BeCd2Zn5Te8 [R3m] / HSE06 / volume per atom 29.7 Å³/atom